Calculated properties

DFT-PBE run on HfSi2O6 (C222), at 4 GPa finished: lattice constant a = 5.176 Å, lattice constant b = 9.758 Å, lattice constant c = 5.994 Å, density = 3.627 g/cm³, mean distance to the nearest neighbour = 1.659 Å, mean distance from the Hf site to its 4 nearest neighbours = 1.939 Å
DFT-PBEsol run on rocksalt TiN finished: elastic constant C44 = 168.1 GPa, Poisson's ratio (Hill average) = 0.232, longitudinal speed of sound in a polycrystal = 10.17 km/s, transverse speed of sound in a polycrystal = 6.007 km/s, elastic Debye temperature = 941.3 K [observed: C44 = 163 GPa (cubic), Poisson's ratio = 0.25, longitudinal speed of sound = 9.4 km/s (Brillouin scattering), transverse speed of sound = 5.72 km/s (Brillouin scattering), Debye temperature = 636 K (B1, calorimetric, computed per mole of metal atoms only, low-temperature specific heat)]
DFT-PBEsol run on Mn2IrPd (C2/m), +1% biaxial strain in the (001) plane finished: volume = 14 Å³ per atom
DFT (LDA) run on Mo3VSTe7 (P3m1) finished: net magnetic moment = 0.1 μB per atom
DFT-PBEsol run on Bi2AgS3Br (P21/m), under uniaxial strain of +2.4% in the [100] direction finished: energy relative to the unstrained cell = 1.476 meV/atom, uniaxial stress, positive in tension = 0.873 GPa
DFT-r2SCAN run on TiSiO4 (Cmmm) finished: volume = 9 Å³ per atom
SevenNet-0 (machine-learned potential) run on B2 RhAl (Pm-3m) finished: shear modulus (Hill average) = 52.96 GPa, Young's modulus (Hill average) = 146.4 GPa, elastic constant C11 = 257.3 GPa, elastic constant C12 = 181.1 GPa, elastic constant C44 = 66.04 GPa, Poisson's ratio (Hill average) = 0.382
PBE+D3(BJ) run on NbSnTiS6 (P3m1), under uniaxial strain of -1% in the [11-20] direction finished: density of states within about 0.2 eV of the Fermi level = 0.291 states/eV per atom, energy relative to the unstrained cell = 0.945 meV/atom, uniaxial stress, positive in tension = -1.432 GPa